Crystal  Symmetry  Theory  Average volume per atom [Å³ per atom]
Cu3AlGa2Te6  P31m, trigonal  PBEsol+D3(BJ)  26.0
Mg3Zn3Se5O  R32  MACE-MPA-0+D3(BJ) (machine-learned potential)  21.1
Be3HgSe4  P-43m, cubic  DFT (r2SCAN)  20.0
Ca2SnS4  Pbam  DFT-PBEsol  22.2
In3Ga4AlAs8  Pm, monoclinic  DFT-PBEsol  24.7
AgBi3Te4  I4/mmm  MACE-MPA-0 (machine-learned potential)  32.7
La2Hf  Immm  DFT (r2SCAN)  30.4
Pd2Ni3GeSi3  Amm2, orthorhombic  WC  12.9